Rb$_{2}$NaRhBr$_{6}$, (10$\bar{1}$0) surface slab, ca. 13 Å thick, in the ordered crystal's own setting, outermost Rb sites occupied by Tl by LDA => valence band maximum below the vacuum level 6.0 eV
Na6AsBi in P-6m2, (11-20) surface, 13.1 Å film by HISS => valence band maximum below the vacuum level 3.8 eV
Sc2CrH6 in Fm-3m, (111) surface, 7.5 Å film by HLE16 => valence band maximum below the vacuum level 3.8 eV
SbS$_{2}$ in C2/m, #12, atomically thin sheet, 4-layer-thick film by LDA => valence band maximum below the vacuum level 4.9 eV
ordered MoSSe$_{0.5}$Te$_{0.5}$ in C2/m, #12, atomically thin sheet, thickness 1 layer by rVV10 (remark: doubtful) => valence band maximum below the vacuum level 5.2 eV
(100)-oriented KNaGdTaO$_{5}$ surface in P4/nmm, #129, t$_{film}$ = 8.5 Å by PBEsol => valence band maximum below the vacuum level 3.8 eV
Sb$_{6}$S$_{4}$Te$_{5}$ in Cm, #8, atomically thin sheet, 2-layer-thick film by r²SCAN+D3(BJ) (remark: doubtful) => valence band maximum below the vacuum level 5.0 eV
In3AlAs2Sb2 in P3m1, (11-20) surface, 10.9 Å film by r2SCAN => valence band maximum below the vacuum level 5.0 eV
(010)-oriented PbSnS$_{2}$ surface in C2/m, #12, t$_{film}$ = 6.2 Å by r2SCAN => valence band maximum below the vacuum level 4.2 eV
(10$\bar{1}$1)-oriented MgZrO$_{3}$ surface in R$\bar{3}$, #148, t$_{film}$ = 8.8 Å by LDA => valence band maximum below the vacuum level 6.7 eV
(11$\bar{2}$0)-oriented ordered Mg$_{0.25}$Cd$_{0.75}$Se$_{0.75}$Te$_{0.25}$ surface in P3m1, #156, t$_{film}$ = 10.9 Å by PBEsol => valence band maximum below the vacuum level 5.5 eV
(110)-oriented Rb$_{2}$PdCl$_{3}$I surface in Amm2, #38, t$_{film}$ = 6.2 Å by r2SCAN => valence band maximum below the vacuum level 5.5 eV
MgHg2SeTe2 in Cm, (010) surface, 6.8 Å film by MS0 => valence band maximum below the vacuum level 5.4 eV
Pb4CdSTe4 in R-3m, (11-20) surface, 8.8 Å film by LDA => valence band maximum below the vacuum level 4.9 eV
(11$\bar{2}$0)-oriented ordered CaZnSi$_{0.5}$Ge$_{0.5}$ surface in P$\bar{6}$m2, #187, t$_{film}$ = 8.4 Å by LDA => valence band maximum below the vacuum level 3.8 eV
MgCu$_{2}$Se$_{2}$, (11$\bar{2}$0) surface slab, thickness: approx. 8 Å, indexing: ordered cell by r2SCAN => valence band maximum below the vacuum level 5.0 eV